| formula | symmetry | method | computed difference between the direct and fundamental G0W0 band gaps without excitonic effects [eV] |
|---|---|---|---|
| Bi2Mg4O9 | P-3c1 | G0W0@r2SCAN | 0.03 |
| Zn3WN4 | Pmn2_1 | G0W0@r2SCAN | 0.24 |
| spinel cadmium aluminate | Fd-3m | G0W0@r2SCAN | 0.00 |
| Na2O | Fm-3m | G0W0@r2SCAN | 0.00 |
| rubidium germanium bromide | Pna2_1 | G0W0@r2SCAN | 0.00 |
| ZrSnO4 | P2/c | G0W0@r2SCAN | 0.09 |
| La2MoO6 | P212121 | G0W0@r2SCAN | 0.00 |
| Li2ZrTeO6 | R3 | G0W0@r2SCAN | 0.33 |
| C14H7O3N2Cl2F | P-1 | G0W0@r2SCAN | 0.00 |
| wolframite-type zinc tungstate | - | G0W0@r2SCAN | 0.00 |
| Sc2TiO5 | Cmc2_1 | G0W0@r2SCAN | 0.04 |
| diphosphorus tetrachloride | P2_1/c | G0W0@r2SCAN | 0.00 |
| Mg4ZnO5 | I4/m | G0W0@r2SCAN | 0.67 |
| Sr5Ga6O14 | P2_1/c | G0W0@r2SCAN | 0.02 |
| LiRhO2 | Fd-3m | G0W0@r2SCAN | 0.00 |
| ZnAl2Se2S2 | Imma | G0W0@r2SCAN | 0.12 |